Cu1 Ga1 Hf1 [P63/mmc] by r2SCAN -> absorptive part of the interband relative permittivity at 3 eV 11, absorptive part of the interband relative permittivity at 5 eV 12
As2 Ca1 La1 Pd5 [P4/mmm] by r2SCAN -> density of electronic states at εF 0.22 per eV per atom
K3 Nb2 O9 Pu1 [P-3m1] by r2SCAN shifted to the HSE06 gap -> zero-frequency electronic refractive index 2.19, electronic contribution to the dielectric constant 4.82, real part of the complex refractive index at 589 nm 2.29, double refraction at long wavelengths 0.009, optical birefringence at 589 nm 0.014, E_onset (direct absorption, α = 1/μm) 3.28 eV
Cu2 Ge3 Sc2 [Cmcm] by r2SCAN -> density of electronic states at εF 0.26 per eV per atom
AgTeAt [C2/m] by r2SCAN+rVV10 shifted to the HSE06 gap -> calculated offset of the absorption onset above the band gap 0.00 eV, E_onset (direct absorption, α = 10/μm) 1.10 eV, coefficient of direct absorption for 589 nm light 40 per μm, theoretical maximum power conversion efficiency of a 0.5 μm thick solar cell from direct absorption 24.8 %
Ge1 Pt1 Sb1 [P21/c] by r2SCAN -> elastic constant C11 223 GPa, elastic constant C12 64.4 GPa, elastic constant C13 72.0 GPa, elastic constant C22 282 GPa, elastic constant C23 58.1 GPa, elastic constant C33 218 GPa
Hf4 In3 N3 Sc2 [C2/c] by r2SCAN -> nearest-neighbour bond length d(Hf–N) 2.22 angstrom, nearest-neighbour bond length d(Sc–N) 2.25 angstrom, nearest-neighbour bond length d(Hf–In) 3.08 angstrom
Ge2 Pt7 Sn1 [I4/mmm], Mössbauer hyperfine parameters of 119Sn by r2SCAN -> Sn Mössbauer isomer shift with respect to CaSnO3 or SnO2 1.23 mm/s, Sn quadrupole splitting -0.01 mm/s, Vzz at the Sn nucleus 0.085 ×10²¹ V/m², Sn quadrupolar asymmetry parameter ηQ 0.00